Simulation summary

With rev-vdW-DF2//r2SCAN+rVV10, we obtain for the reaction O-H* + SiMe3(NHSiMe3) → O-SiMe2(NHSiMe3)* + CH4 (first ligand exchange) on amorphous SiO2 with a surface OH density of 4.1 nm⁻² (in-plane supercell area of 1.45 nm²) (remark: not checked against measurements; one patch of a glass that a learned potential made) a binding energy of the reactant to the surface (negative if bound) of -1.19 eV, an energy of the separated products relative to the separated reactants of -1.78 eV, a net energy change from isolated reactants to isolated products at the most favorable site examined of -2.14 eV, an energy of the adsorbed products relative to the separated reactants, prior to desorption of -2.02 eV and an energy required to desorb the gaseous product of 0.24 eV.
Calculations on the etch step *AsH + HF(g) → F (on 2 Ga) + *AsH-H (HF splitting its H-F bond) on GaAs(100)-(2×2), ending in As dimers with one H each (surface area of 1.28 nm² per cell) with transition-state theory on r2SCAN+rVV10 (remark: not checked against measurements) yield a log10 of the reaction rate per free site (s⁻¹) from the gas at 1 Torr and 25 °C of -5.4, a log10 of the reaction rate per free site (s⁻¹) from the gas at 1 Torr and 250 °C of -1.9, a log10 of the reaction rate per free site (s⁻¹) from the gas at 1 Torr and 600 °C of 0.1, a base-10 logarithm of the forward rate constant in s⁻¹ at 25 °C, with the adsorbed state as the initial state of -1.4, a base-10 logarithm of the forward rate constant in s⁻¹ at 250 °C, with the adsorbed state as the initial state of 4.1 and a base-10 logarithm of the forward rate constant in s⁻¹ at 600 °C, with the adsorbed state as the initial state of 7.0.
Calculations on an N atom (bonded to 2 C and Sn, and to Mo of the surface; one of 2 alike) of intact adsorbed Sn(NMe2)4 on Mo(110) surface with a 1/2 ML (2×1) oxygen overlayer in threefold sites (at a coverage of 0.89/nm²) with r2SCAN on r2SCAN+rVV10 geometries yield a ground-state q_Bader(N) of -1.21 e, a Bader charge of N with the core hole (hole charge included) of -1.18 e, a Bader electrons gained by the adsorbate upon core-hole creation (overestimates the charge transfer) of 0.51 and a full span of initial-state N 1s XPS shifts within the set of like atoms (highest − lowest) of 0.14 eV.
Calculations on CF2 adsorbed on the clean Si-Co-Si-terminated CoSi2(111) surface (not dissociated, surface concentration 0.91E14 cm-2) with r2SCAN+rVV10 (remark: at best metastable, as a reacted form is lower in r2SCAN+rVV10) yield a substrate deformation energy E_def,sub of 0.19 eV, an adsorbate distortion energy of 0.09 eV, an interaction energy of adsorbate and substrate frozen in their adsorbed geometries of -2.80 eV, a nonlocal dispersion component of E_ads of -0.20 eV, a zero-point energy change upon adsorption (ΔZPE) of 0.07 eV and a highest-frequency harmonic mode of the adsorbate of 1063 1/cm.
Calculations on the dissociative attachment process e + MoH6 → H⁻ + MoH5 in the gas phase with PBE0-D3(BJ)//ωB97X-D3(BJ) (remark: not checked against measurements) yield a thermochemical threshold Eth(0 K) of 1.90 eV.
Calculations on Cu on In's site in bixbyite In2O3 (Ia-3) (on the In site with 6 O neighbours at a mean 2.19 Å, net spin 2 μB at charge 0 and 1 μB at charge -1, in a metastable form at charge 0) with HSE06 + one-dimensional multiphonon theory (remark: the host also self-traps holes; other routes probably dominate; near or past the s-wave limit, so it only shows fast capture; such values missed their lab check badly, and real capture can be far faster) yield a σp(T = 300 K) for direct multiphonon capture of a hole at a defect of charge -1 of 7.2e-15 cm², a σp(T = 150 K) for direct multiphonon capture of a hole at a defect of charge -1 of 7e-15 cm², a σp(T = 450 K) for direct multiphonon capture of a hole at a defect of charge -1 of 8.9e-15 cm², a direct multiphonon hole capture coefficient at 300 K for the defect in charge state -1 of 3.8e-08 cm³/s and an activation energy of the hole capture cross section near 300 K for charge state -1 of 0.01 eV.
With HSE06-D3(BJ) on r2SCAN+rVV10 geometries, we obtain for one H2S molecule on free-standing monolayer h-BN with a six-atom hole (one ring) whose 6 rim atoms each carry one H (remark: r2SCAN+rVV10 missed its lab check on the few such cases measured) a ΔE_ads in the physisorption well (negative when bound) of -0.214 eV.
Calculations on hcp Ru(0001) roughened by 0.5 monolayer of its own atoms on random lattice sites and then with 7.9 O atoms per nm², deposited at random and annealed (mean over 2 configurations, 101 Å² surface unit cell) with PBEsol + Boltzmann transport (remark: the same calculation in r2SCAN missed its lab check) yield a diffuse scattering fraction 1 - p (0 for specular scattering) of 0.848 and an excess resistivity × film thickness per surface, thick-film limit of 6.10 μΩ cm nm.